Within rev-vdW-DF2//r²SCAN+rVV10, Si2H6 on amorphous SiO2 with 4.1 Si-CH3 groups/nm² (coverage 0.69 per nm², intact) (remark: not checked against measurements; one small patch, and a learned potential made the glass) is found to have an adsorption energy (negative if bound) of -0.42 eV. Within PBE0-D3(BJ) on r²SCAN+rVV10 geometries, the reaction Si-O + H2S → Si-SH + H-O of one molecule with one Si-O bond in amorphous carbon-doped silicon oxide (SiCOH) with a methyl/Si molar ratio of two thirds (represented by Si27C18O45H54) (at one 1.63 Å bond picked for a low transition state, with the attacked Si bonded to 3 O and 1 C, and the leaving O to 2 Si at an angle of 140° to the bond) (remark: barely checked against measurements; the glass is a bond-switching model; probably about 0.2 eV too low, to judge by coupled cluster on molecules) is found to have a transition-state energy (relative to the free gas and the empty glass) of 1.37 eV and an activation barrier (from the molecule's lowest state beside the bond) of 1.78 eV. Al-terminated L12 Al3Sc(100) with one adsorbed F atom per cell (134 Å² surface cell) was studied in r²SCAN + Boltzmann transport (remark: this method missed its lab check on pure metals), where its diffuseness 1 - p of electron scattering (share of drift momentum lost, 0 if specular) equals 0.233, its added resistivity times thickness per surface of a thick film equals 6.24 μΩ cm nm, its diffuse-scattering cross-section per defect equals 28.6 Å² and its rise in resistivity times thickness over the clean surface's, scaled to one defect per nm² equals 7.68 μΩ cm nm. Within ωB97M-V//r²SCAN+rVV10, the etch step (*AsF)(*F)GaF2 → the surface without it + GaF3(g) (GaF3 leaving; once the site has reacted with 3 F2) on clean GaAs(110) (1.35 nm² cell) (remark: not checked against measurements) is found to have a reaction energy (to the separated products) of 1.45 eV. Within B2GP-PLYP-D3(BJ)//ωB97X-D3(BJ), gaseous MoS (name: molybdenum monosulfide) (remark: not checked against measurements) is found to have a vertical ionization energy of 7.42 eV, a vertical electron affinity of 1.43 eV and an adiabatic electron affinity of 1.53 eV. substitutional N at the O site in low-density amorphous InGaZnO4 (ρ = 5.53 g/cm³) (at an O site originally bonded to Zn at 1.84 Å, Zn at 1.87 Å, In at 2.11 Å) was studied in HISS (remark: a learned potential made the glass; not checked against measurements, and a related check on crystals missed; a single hole may be bound too weakly; one site in one model; may include the glass's own relaxation), where its transition level below conduction band (+1/0) equals 1.25 eV, its transition level below conduction band (0/-1) equals 0.94 eV, its transition level above valence band (+1/0) equals 2.31 eV and its transition level above valence band (0/-1) equals 2.62 eV. Within LAK on r²SCAN geometries, an O vacancy holding one H (charge 0; with one electron trapped on metals) in a-In-Ga-O (cation ratio In:Ga = 1:5) (remark: not checked against measurements; a learned potential made the glass; such forms are almost never the stable ones; some sites may ionize in a larger cell; some sites aren't minima in HSE06) is found to have a standard deviation of the whole ESR pattern from In, Ga and H hyperfine splittings (mean over 13 sites) of 286.2 mT, a standard deviation of the whole ESR pattern from In, Ga and H hyperfine splittings (lowest of 13 sites) of 119.6 mT, a standard deviation of the whole ESR pattern from In, Ga and H hyperfine splittings (highest of 13 sites) of 676.6 mT and a scatter (1σ) of the standard deviation of the whole ESR pattern from In, Ga and H hyperfine splittings (over 13 sites) of 188.3 mT. Within rev-vdW-DF2, ring-closed CH(SiI)CHCHCHCH adsorbed on the silicon-terminated (111) face of NiSi2 is found to have a net Bader charge on the adsorbate of -0.98 e, a work function change on adsorption (one adsorbate per 1.15 nm²) of -0.25 eV and a highest harmonic wavenumber of the adsorbate of 3108 cm-1.